First-principles data

formula  case  functional  remark  200 °C forward rate constant, log10(k/s⁻¹)  300 °C forward rate constant, log10(k/s⁻¹)  400 °C forward rate constant, log10(k/s⁻¹)
the reaction Ru(Me-amd)(CO)* → Ru(CO)* + Me-amd* on Ru(10-11)  Me-amd: N,N'-dimethylacetamidinate  harmonic transition-state theory on rev-vdW-DF2  this method missed its lab check on barriers; close to its periodic image, so may depend on the cell's size  9.4  10.4  11.0